- alpha-Al₂O₃, tantalum-on-aluminum substitution (Ta_Al), net spin moment: 1 μB for charge -3, 0 μB for charge -4, metastable defect configuration for charge -3: DD-r2SCAN + one-dimensional multiphonon theory with HSE06 coupling (remark: one charge is never the lowest (negative U); an unsure charge correction; other routes probably dominate; the repulsion is overstated; such values missed their lab check badly, and real capture can be far faster) direct multiphonon capture cross-section at 300 K (electron capture at charge -3) 5.5e-24 cm²
- monoclinic ZrO2 in P21/c, interstitial C, net spin 0 μB at charge +4 and 1 μB at charge +3, in a metastable form at charge +3: HISS + one-dimensional multiphonon theory with HSE06 coupling (remark: one charge is never the lowest (negative U); the host also self-traps holes; the repulsion is overstated; such values missed their lab check badly, and real capture can be far faster) direct multiphonon capture cross-section at 300 K (hole capture at charge +3) 3.2e-24 cm²
- HfZrO4 in Pc, W on Hf's site next to interstitial H, net spin 2 μB at charge -1 and 1 μB at charge -2, in a metastable form at charge -1: r2SCAN + one-dimensional multiphonon theory with HSE06 coupling (remark: such values missed their lab check badly, and real capture can be far faster) direct multiphonon capture cross-section at 300 K (electron capture at charge -1) 1.3e-16 cm²
- diamond cubic Si, gallium–gallium complex (Ga_Si–Ga_Si), overall spin moment 0 μB when the defect charge is 0, 1 μB when it is -1: HSE06 + one-dimensional multiphonon theory (remark: from an extrapolated curve; other routes probably dominate; such values missed their lab check badly, and real capture can be far faster) direct multiphonon capture cross-section at 300 K (hole capture at charge -1) 1.9e-15 cm², direct multiphonon capture cross-section at 150 K (hole capture at charge -1) 5e-16 cm², direct multiphonon capture cross-section at 450 K (hole capture at charge -1) 4.6e-15 cm², direct multiphonon capture coefficient at 300 K (hole capture at charge -1) 2.9e-08 cm³/s, activation energy of the capture cross-section near 300 K (hole capture at charge -1) 0.06 eV